Calculated properties

interstitial Ru in amorphous MgSiO3 (averaged over the lowest-energy site in each cell) was studied in r2SCAN (remark: not checked against measurements; a learned potential made the glass), where its E(+3/+2) - E_VBM equals 1.25 eV, its E(+2/+1) - E_VBM equals 1.66 eV and its E(+1/−1) - E_VBM equals 2.79 eV.
Within r2SCAN+rVV10, free-standing hexagonal BN monolayer with one N atom replaced by Pt (remark: such values missed their lab check) is found to have an E(+1/0) - E_VBM of 1.49 eV, a vacuum-aligned ε(+1/0) of -4.55 eV, an E(0/−1) - E_VBM of 4.56 eV and a vacuum-aligned ε(0/-1) of -1.48 eV.
Ti on the Hf site in m-HfO2 (lowest-energy configuration for each charge state) was studied in HSE06 (remark: not checked against measurements), where its E(0/−1) - E_VBM equals 3.72 eV, its pressure coefficient of the (0/-1) transition level relative to the valence band maximum equals 23 meV/GPa and its pressure coefficient of the depth of the (0/-1) charge transition level below the conduction band edge equals -22 meV/GPa.
Within dielectric-dependent range-separated hybrid r2SCAN, Ta on W's site beside O on Se's site in free-standing monolayer 2H-WSe2 (remark: such values missed their lab check) is found to have an E(0/−1) - E_VBM of 0.89 eV, an E_CBM - E(0/−1) of 1.69 eV and a vacuum-aligned ε(0/-1) of -4.88 eV.
Ir on the Al site in zinc-blende AlAs was studied in HSE06 (remark: spin-orbit coupling matters here, and is left out; less sure for a partly filled d or f shell), where its E(+1/0) - E_VBM equals 0.68 eV, its E_CBM - E(+1/0) equals 1.40 eV, its E(0/−1) - E_VBM equals 1.53 eV and its E_CBM - E(0/−1) equals 0.56 eV.
Ti_ad on the Se-terminated surface of free-standing monolayer MoSSe (Janus 2H) was studied in r2SCAN+rVV10 with spin–orbit coupling (remark: the same atoms are lower as another defect; such values missed their lab check), where its E(+1/0) - E_VBM equals 0.88 eV, its E_CBM - E(+1/0) equals 0.72 eV, its vacuum-aligned ε(+1/0) equals -4.94 eV, its E(0/−1) - E_VBM equals 1.76 eV, its E_CBM - E(0/−1) equals -0.16 eV and its vacuum-aligned ε(0/-1) equals -4.05 eV.
Hg on the Si site in β-Si3N4 (lowest-energy configuration for each charge state) was studied in r2SCAN (remark: not checked against measurements), where its E(0/−1) - E_VBM equals 0.43 eV, its pressure coefficient of the (0/-1) transition level relative to the valence band maximum equals 0 meV/GPa and its pressure coefficient of the depth of the (0/-1) charge transition level below the conduction band edge equals 15 meV/GPa.
Within HSE06, N_O in a-InGaZnO4 (cooling rate 270 K/ps) (on the O site with neighbors Zn (2.00 Å), Zn (2.00 Å), In (2.09 Å) and Ga (2.26 Å) in the pristine host) (remark: a learned potential made the glass; not checked against measurements, and a related check on crystals missed; one site in one model; includes a lasting rearrangement of the glass) is found to have an E(+1/−1) - E_VBM of 1.86 eV.